Calculated properties

Formula	Space group	System	Functional	Seebeck coefficient (1e+18 cm⁻³ doping, 600 K) [uV/K]	Seebeck coefficient (1e+19 cm⁻³ doping, 600 K) [uV/K]	Seebeck coefficient (1e+20 cm⁻³ doping, 600 K) [uV/K]	Seebeck coefficient (1e+21 cm⁻³ doping, 600 K) [uV/K]
Mg3MoN4	C2/m	holes	HSE06+SOC	587	390	202	69